Compound  Space group  System  Theory  Remark  Surface energy [J/m²]
Ag-Cu compound Ag5Cu2  R-3m  (11-20) surface plane, film thickness 7.0 Å  r2SCAN+SOC  doubtful: it includes the strain energy of another functional's geometry  1.12
Co-Ni-Cu compound Co2NiCu  P3m1  (11-20) surface plane, film thickness 6.2 Å  SevenNet-0 (machine-learned potential)  -  2.01
As1 Hf1 Sb1 Zr1  P-6m2  (11-20) surface plane, film thickness 3.9 Å  HSE06  doubtful: it includes the strain energy of another functional's geometry  1.04
Br2 H1 Tl1  I4/mcm  (100) surface plane, film thickness 14.7 Å  PBEsol  -  0.10
UIr2Ge2  P4/nmm  (100) surface, 4.1 Å film  PBEsol  not the ground state  1.33
La4ZnAl2  R-3m  (10-11) surface, 13.4 Å film  HISS  doubtful: it includes the strain energy of another functional's geometry  0.98
MgC2  P42/mnm  (100) surface, 15.7 Å film  LDA  doubtful: it includes the strain energy of another functional's geometry  1.36
scheelite-type PrAsO4  -  (001) surface plane, film thickness 11.5 Å  MACE-MPA-0+D3(BJ) (machine-learned potential)  -  1.03
Ni-Cu compound Ni2Cu  C2/c  (110) surface plane, film thickness 10.7 Å  r2SCAN  doubtful  2.20
Ba-Sr-Ca compound Ba2Sr6Ca  C2/m  (110) surface plane, film thickness 10.8 Å  HSE06  doubtful: it includes the strain energy of another functional's geometry  0.38
Ir-Ni compound Ir2Ni  I4/mmm  (110) surface plane, film thickness 9.5 Å  r2SCAN  -  2.91
Bi1 S1 Te1  C2/m  (110) surface plane, film thickness 8.2 Å  PBEsol  -  0.29
Ca-Pd-Au compound Ca7Pd2Au2  Imm2  (010) surface plane, film thickness 15.2 Å  HSE06  doubtful: it includes the strain energy of another functional's geometry  0.70
hafnium silicide Hf3Si  I-4  (100) surface plane, film thickness 10.8 Å  SevenNet-l3i5 (machine-learned potential)  -  1.66
yttrium iridium germanide YIrGe  Pnma  (110) surface plane, film thickness 3.6 Å  MACE-MPA-0 (machine-learned potential)  -  1.51
ZrMnPt2  I-4m2  (100) surface, 7.8 Å film  vdW-DF-C09  doubtful: it includes the strain energy of another functional's geometry  2.72